{"compound": "F/Si(111) at a coverage of one F on every top-layer Si atom", "system": "etch step (*Si)3SiF + NH3(g) → (*Si)3Si(NH2) + HF(g) (NH3 replacing F), lateral cell size: 1.15 nm²", "method": "r2SCAN+rVV10", "zero-point correction to the activation barrier (from the adsorbed state) [eV]": -0.13, "zero-point correction to the transition-state energy (relative to the separated reactants) [eV]": 0.01, "zero-point correction to the adsorption energy before reaction [eV]": 0.14, "zero-point correction to the reaction energy (from the separated reactants to the separated products) [eV]": -0.06}